transition-state theory on HSE06-D3(BJ)//r²SCAN+rVV10 run on dehydrated a-SiO2 (1.4 free OH nm⁻², strained and exposed Si), reaction SiH3Cl → SiH3* + Cl*, 10 Pa gas pressure, 1.45 nm² cell (remark: r2SCAN+rVV10 missed its lab check on sticking probabilities; one patch of a glass that a learned potential made; the slab has a lower form) finished: Arrhenius activation energy for reaction from the adsorbed state (250 °C) = 0.60 eV, decadic logarithm of the rate coefficient in s⁻¹ for reaction out of the adsorbed state at 250 °C = 6.1, log10 of the backward rate constant (s⁻¹) at 250 °C = -18.2, log10 of the reaction probability per impingement at T = 250 °C = -5.4